First-principles data

When Pd solute atom at the [001] symmetric tilt Σ5 (310) grain boundary in face-centred cubic Ir (substitutional at the most open Ir site, one solute per 0.94 nm²) is calculated with r²SCAN (remark: this method missed its lab check), the segregation energy from a substitutional site in bulk Ir (negative if bound) is -0.62 eV.